crystal  symmetry  system  method  remark  result
Heusler LuCu2In  Fm-3m  -  DFT (PBE)  doubtful  electronic DOS in a window of about ±0.4 eV centered on the Fermi energy 0.333 states/eV per atom
Sc2Pd3Al3  P-4m2  neutral Al on the Pd site (next to 6 Al, 2 Pd and 4 Sc), 32-atom supercell  r2SCAN meta-GGA  -  electronic DOS in a window of about ±0.4 eV centered on the Fermi energy 0.616 states/eV per atom
CrSeTe  P3m1  neutral Te vacancy, 27-atom cell  DFT-LDA  -  electronic DOS in a window of about ±0.4 eV centered on the Fermi energy 0.519 states/eV per atom; spin polarization near E_F 59.69 %; total spin moment m_s of the cell 21.64 μB; max. atomic spin moment m_s 3.004 μB
Al4HfZrC5  R3m  N on the C site (site 4 of 5), x_N = 20%  r2SCAN meta-GGA  -  electronic DOS in a window of about ±0.4 eV centered on the Fermi energy 0.079 states/eV per atom
LaOs4As12  Im-3  -  DFT (PBE)  -  electronic DOS in a window of about ±0.4 eV centered on the Fermi energy 0.303 states/eV per atom
Au5Cd8  I-43m  neutral Cd vacancy (11-fold site), 26-atom supercell  r2SCAN meta-GGA  doubtful  electronic DOS in a window of about ±0.4 eV centered on the Fermi energy 0.289 states/eV per atom
Hf3VSe8  C2/m  -  PBE+rVV10L  doubtful  electronic DOS in a window of about ±0.4 eV centered on the Fermi energy 0.452 states/eV per atom
TiW4Ru5  P4/mmm  Ta on the W site (site 1 of 2), x_Ta = 12.5%  DFT (PBEsol)  -  electronic DOS in a window of about ±0.4 eV centered on the Fermi energy 0.877 states/eV per atom
TiTaSi4  F222  Sc on the Ta site, x_Sc = 25%  DFT (PBEsol)  -  electronic DOS in a window of about ±0.4 eV centered on the Fermi energy 0.276 states/eV per atom
TaMoSe4  P-6m2  Nb on the Ta site, 1 out of 4  DFT-LDA  -  electronic DOS in a window of about ±0.4 eV centered on the Fermi energy 0.371 states/eV per atom
HfNbCN  R3m  Ta substituting for Nb, 1 in 7  DFT (PBEsol)  -  electronic DOS in a window of about ±0.4 eV centered on the Fermi energy 0.304 states/eV per atom
Zr2Sn2SSe7  Cm  -  r²SCAN+rVV10  -  electronic DOS in a window of about ±0.4 eV centered on the Fermi energy 0.165 states/eV per atom